one-shot HSE06 on r2SCAN+rVV10 orbitals and geometries predicts that a free-standing (111) film of 3 cation layers cut from non-polar orthorhombic (Pbcn) HfO2 (indexed on a 4.9 × 5.7 × 5.2 Å cell, bare) (remark: not checked against measurements; it may have no barrier to the lower form; only metastable; the k-mesh can miss a band edge) has a mean IE of the two faces of 7.79 eV, an electron affinity referenced to the mean vacuum level of the two surfaces of 2.13 eV and a theoretical Eg (counting any surface states) of 5.66 eV.

r2SCAN+rVV10 gives an unsupported (001) nanosheet comprising 6 cationic layers of t-Hf0.5Zr0.5O2 (P42/nmc) (indexed on a 3.6 × 3.6 × 5.2 Å cell, Hf and Zr in alternate planes, with 2 × (O added as a peroxide) on each face per 26 Å² cell) (remark: the same calculation in HSE06 missed its lab check; the k-mesh can miss a band edge) an ionisation energy from the bulk band edge (mean of both faces) of 9.40 eV.